Formula & Symmetry & Case & Method & Remark & Result \\
\hline
monoclinic hafnium(IV) oxide & #14 & Sn-Nb pair (SnHf–NbHf), ground-state structure at each charge state q & DD-r²SCAN & the supercell may bias an open shell's anisotropy; not checked against measurements & slope of the formation energy with tensile biaxial strain in the (001) plane (charge 0) 73 meV/%; slope of the formation energy with tensile strain under uniaxial stress along [100] (charge 0) 11 meV/% \\
alpha-Al2O3 & R-3c & Zn on Al's site next to interstitial H, in its lowest form at each charge & hybrid DFT (HSE06) & the supercell may bias an open shell's anisotropy; not checked against measurements & slope of the formation energy with tensile biaxial strain in the (001) plane (charge +1, Fermi level at the valence band top) -164 meV/%; slope of the formation energy with tensile strain under uniaxial stress along [100] (charge +1, Fermi level at the valence band top, minimum over orientations) -99 meV/%; slope of the formation energy with tensile strain under uniaxial stress along [100] (charge +1, Fermi level at the valence band top, maximum over orientations) -35 meV/% \\
HfZrO4 & Pc & La on Zr's site next to W on Hf's site, an ordered alloy, in its lowest form at each charge & DD-r²SCAN & the supercell may bias an open shell's anisotropy; not checked against measurements & slope of the formation energy with tensile biaxial strain in the (001) plane (charge -1, Fermi level at the valence band top) -207 meV/%; slope of the formation energy with tensile strain under uniaxial stress along [100] (charge -1, Fermi level at the valence band top) -31 meV/% \\
β-trisilicon tetranitride & #176 & H-Mg pair (Hᵢ–Mg_Si), ground-state structure at each charge state q & DFT (r2SCAN) & the supercell may bias an open shell's anisotropy; not checked against measurements & slope of the formation energy with tensile biaxial strain in the (001) plane (charge 0) -300 meV/%; slope of the formation energy with tensile strain under uniaxial stress along [100] (charge 0, minimum over orientations) -158 meV/%; slope of the formation energy with tensile strain under uniaxial stress along [100] (charge 0, maximum over orientations) -40 meV/% \\
alpha-quartz silicon(IV) oxide & #154 & N-Hf pair (NO–HfSi), ground-state structure at each charge state q & DD-r²SCAN & the pair may not be bound; the supercell may bias an open shell's anisotropy; not checked against measurements & slope of the formation energy with tensile biaxial strain in the (001) plane (charge 0) -112 meV/%; slope of the formation energy with tensile strain under uniaxial stress along [100] (charge 0, minimum over orientations) -89 meV/%; slope of the formation energy with tensile strain under uniaxial stress along [100] (charge 0, maximum over orientations) 20 meV/% \\
cubic Y2O3 & Ia-3 & Ca on Y's site next to Ge on Y's site, in its lowest form at each charge & hybrid DFT (HSE06) & the supercell may bias an open shell's anisotropy; not checked against measurements & slope of the formation energy with tensile biaxial strain in the (001) plane (charge +2, Fermi level at the valence band top, minimum over orientations) -11 meV/%; slope of the formation energy with tensile biaxial strain in the (001) plane (charge +2, Fermi level at the valence band top, maximum over orientations) 63 meV/%; slope of the formation energy with tensile strain under uniaxial stress along [110] (charge +2, Fermi level at the valence band top, minimum over orientations) -5 meV/%; slope of the formation energy with tensile strain under uniaxial stress along [110] (charge +2, Fermi level at the valence band top, maximum over orientations) 30 meV/% \\
β-gallium sesquioxide & #12 & Zr-Li pair (ZrGa–LiGa), ground-state structure at each charge state q & DD-r²SCAN & the supercell may bias an open shell's anisotropy; not checked against measurements & slope of the formation energy with tensile biaxial strain in the (001) plane (charge +1, Fermi level at the valence band top) -200 meV/%; slope of the formation energy with tensile strain under uniaxial stress along [100] (charge +1, Fermi level at the valence band top) -62 meV/% \\
α-quartz germanium(IV) oxide & #152 & N-Al pair (NO–AlGe), ground-state structure at each charge state q & hybrid DFT (HSE06) & the pair may not be bound; the supercell may bias an open shell's anisotropy; not checked against measurements & slope of the formation energy with tensile biaxial strain in the (001) plane (charge -1, Fermi level at the valence band top) -37 meV/%; slope of the formation energy with tensile strain under uniaxial stress along [100] (charge -1, Fermi level at the valence band top, minimum over orientations) -27 meV/%; slope of the formation energy with tensile strain under uniaxial stress along [100] (charge -1, Fermi level at the valence band top, maximum over orientations) -3 meV/% \\